Calculated properties

At the rev-vdW-DF2 level, one Pt atom adsorbed on clean p(2×2)-reconstructed Ge(100) with asymmetric dimers (remark: the same calculation in r2SCAN+rVV10 missed its lab check on metal adatoms; the adatom is metastable, as it's lower once it enters or rearranges the surface) shows an adatom adsorption energy, E_ads = E(slab+atom) − E(slab) − E(atom) of -5.072 eV.

At the harmonic transition-state theory on optB88-vdW//rev-vdW-DF2 level, the reaction MoH2Cp2* → MoH2(Cp)* + (Cp)* on Mo(321) precovered with 6.6 CO per nm² (1.67 nm² cell) (remark: the same calculation in rev-vdW-DF2 missed its lab check on clean surfaces' barriers; an adsorbate's ring lies on the surface, and has nearly left its metal; the barrier may be too high, as the path starts above the reactants' lowest state; may be too fast, as any rise to the separated fragments isn't counted) shows a lg(k_fwd/s⁻¹) at 200 °C of 7.1, a lg(k_fwd/s⁻¹) at 300 °C of 8.1 and a lg(k_fwd/s⁻¹) at 400 °C of 8.8.

At the HISS level, the Ni_{Ti} defect in rutile titania (net spin 1 μB at charge -1 and 2 μB at charge -2) (remark: depends on the cell's size; such values missed their lab check) shows an emission FWHM at 0 K for electron capture in charge state -1 of 0.65 eV.

At the HSE level, a substitutional vanadium impurity at the Sn site in cassiterite (stannic oxide) (charge 0, spin 1/2, about D2h symmetry, nucleus: Sn with 6 O at 2.05 to 2.08 Å, 3.17 Å from the atom with the most spin, mean of 2 alike) (remark: the isotropic part lacks core polarization) shows a tin-119 hyperfine tensor eigenvalue with the smallest absolute value of -429 MHz, an intermediate-magnitude principal value of the ¹¹⁹Sn hyperfine tensor of -431 MHz and a largest-magnitude ¹¹⁹Sn A-tensor principal component of -453 MHz.

According to PBEsol ΔSCF on r²SCAN+rVV10 geometries, a C atom (in C3H7O; bonded to H, O and 2 C) of reacted iPrOH (split into C3H7O (on Hf) and H (on O)) on clean m-HfO2(001) (coverage 0.95 per nm²) (remark: its lab check passed, but had no case like this; the surface is metastable, as it has a lower form; other products may be lower) has an E_B(C 1s) (adsorbate-free surface E_vac = 0, calibrated to one experimental line) of 291.83 eV.

At the HSE level, the Y_{Hf}–F_{O} pair in ordered Hf0.5Zr0.5O2 (Pc, monoclinic) (polar orthorhombic phase, Hf and Zr in alternate (001) planes, charge -1, spin 1/2, on the O site with 1 Hf and 2 Zr at a mean 2.11 Å, about C1 symmetry, nucleus: F with 2 Zr at 2.18 to 2.23 Å and 1 Y at 2.32 Å, part of the defect, 2.18 Å from the atom with the most spin) (remark: this charge is never the stable one) shows a net spin within the atom's Voronoi cell of 0.015 electrons and a PAW-sphere p spin population of the atom of 0.001 electrons.

At the G0W0@ωB97X-D3(BJ)//ωB97X-D3(BJ) level, gaseous GeOI2 (name: diiodooxogermanium) shows an E_B of occupied level 7 (numbered from the HOMO, degenerate levels grouped) of 12.5 eV, an E_B of occupied level 8 (numbered from the HOMO, degenerate levels grouped) of 12.9 eV and an E_B of occupied level 9 (numbered from the HOMO, degenerate levels grouped) of 16.5 eV.

According to r²SCAN+rVV10, a free-standing (10-10) film of 8 cation layers cut from hexagonal (P-3m1) La2O3 (indexed on a 3.9 × 3.9 × 6.1 Å cell, bare) (remark: not checked against measurements) has a mean nearest-neighbor cation–anion distance in cation layer 1 from the face with higher E_vac of 2.383 Å, a mean nearest-neighbor cation–anion distance in cation layer 2 from the face with higher E_vac of 2.447 Å, a mean nearest-neighbor cation–anion distance in cation layer 3 from the face with higher E_vac of 2.446 Å, a mean nearest-neighbor cation–anion distance in cation layer 4 from the face with higher E_vac of 2.452 Å, a mean nearest-neighbor cation–anion distance in cation layer 5 from the face with higher E_vac of 2.452 Å and a mean nearest-neighbor cation–anion distance in cation layer 6 from the face with higher E_vac of 2.446 Å.

At the optB86b-vdW on r²SCAN geometries level, Mo diffusion by exchange with a vacancy in rhodium aluminide (Pm-3m, cubic) (on Al's site, paired with a vacancy of Al) (remark: the same calculation in r2SCAN missed its lab check) shows an E_a for diffusion at constant c_v of 2.85 eV.

At the harmonic transition-state theory on RPBE//rev-vdW-DF2 level, the reaction TiCl4* → TiCl3* + Cl* on Al-terminated Al3Ti(110) precovered with 17.1 H per nm² (1.4 nm² cell) (remark: the search may have missed a lower arrangement of the layer; may be too fast, as any rise to the separated fragments isn't counted) shows a log10 of the reactive sticking coefficient at 300 °C, neglecting site blocking by the layer of -5.9.

According to r²SCAN, an O atom (bonded to 1 In and 2 Ga; 2.58 Å from the defect) at an O vacancy with one H 2.3 Å away (charge -1; as H on metal; the missing O was bonded to 2 In and 1 Ga; the metals nearest to the vacant site are Ga at 1.4 Å, In at 1.8 Å, In at 2.2 Å, Ga at 3.3 Å and Zn at 3.5 Å) in amorphous InGaZnO4 generated with a cooling rate of 3 K/ps (remark: not checked against measurements; a learned potential made the glass; metals trap two of the electrons, and in HSE06 such forms are almost never as stable as charge +1; without the cell's charged background, about 0.2 eV higher per unit of positive charge; with the core hole its sign may differ) has an initial-state oxygen 1s core-electron binding energy minus its mean value in the film without defects of 0.06 eV and an initial-state chemical shift of the O 1s XPS binding energy from the same atom's defect-free value of -0.07 eV.

According to HSE06-D3(BJ)//r²SCAN+rVV10, the reaction Si(dmae)* + Hdmae(g) → Si(dmae)2* + H* (on O) (dmae = 2-dimethylaminoethoxide) at a top Si atom (originally bonded to 4 O) on a-SiO2 carrying 1.4 free OH nm⁻² (1.45 nm² cell) (remark: not checked against measurements; a state may be metastable; another Si also takes a fifth neighbour, which the equation doesn't show; one patch of a glass that a learned potential made; the site is in a strained three-membered ring; the surface is metastable, as it has a lower form) has a reaction energy of ligand uptake of -0.99 eV.

At the r²SCAN level, a suspended (100)-oriented film, 5.01 nm in thickness, of iridium (Fm-3m, cubic) (26 atomic layers) shows a separation of atomic planes 1 and 2 from the top after relaxation of 1.818 Å, a separation of atomic planes 2 and 3 from the top after relaxation of 1.946 Å and a separation of atomic planes 3 and 4 from the top after relaxation of 1.929 Å.

According to r²SCAN, the Mg_{In}–Be_{In} pair in indium(III) phosphide (charge 0, Cs symmetry, local vibrational mode: the 10th highest of 11 found about its light atoms, in a phonon gap) (remark: the defect has a further local mode, which wasn't calculated; further local modes may be missing) has a fraction of the mode's kinetic energy localized on the defect's Mg atom of 0.27, a mode KE fraction on one P (2.50 Å from defect Mg) of 0.14, a modal KE fraction (nearby In, maximum of 4 values) of 0.09, a squared amplitude of the normalised mass-weighted eigenvector on a nearby In atom (2nd largest value among 4 such atoms) of 0.09, a fractional contribution of a nearby indium atom to the kinetic energy of the mode (3rd highest of 4 such contributions) of 0.07 and a greater of the fractional contributions to the mode kinetic energy from the 2 P neighbours 2.47 Å away from the Mg of the defect of 0.05.

At the r²SCAN level, an O atom (bonded to 4 In; 3.60 Å from the defect) at an O vacancy with one H 2.7 Å away (charge -1; as H on metal; the missing O was bonded to 4 In; the metals nearest to the vacant site are In at 1.9 Å, In at 2.3 Å, In at 2.6 Å, In at 2.7 Å and In at 2.8 Å) in amorphous In-Ga-Zn-O (In:Ga:Zn = 3:1:1) (remark: such values missed their lab check; a learned potential made the glass; it may ionize in a larger cell; metals trap two of the electrons, and in HSE06 such forms are almost never as stable as charge +1) shows a C_Q (e²qQ/h) of ¹⁷O of -1.52 MHz and an asymmetry parameter η of the electric field gradient tensor of 0.04.

According to r²SCAN, an O atom (bonded to 2 Ga and 1 Zn; 3.03 Å from the defect) at an O vacancy with one H 2.3 Å away (charge -1; as H on metal; the missing O was bonded to 2 Ga and 1 Zn; the metals nearest to the vacant site are Zn at 1.2 Å, Ga at 1.7 Å, Ga at 2.5 Å, Ga at 3.0 Å and Ga at 3.1 Å) in amorphous Ga-Zn mixed oxide with a molar Ga-to-Zn ratio of 2:1 (remark: such values missed their lab check; a learned potential made the glass; metals trap two of the electrons) has a C_Q (e²qQ/h) of ¹⁷O of 5.55 MHz and an asymmetry parameter η of the electric field gradient tensor of 0.43.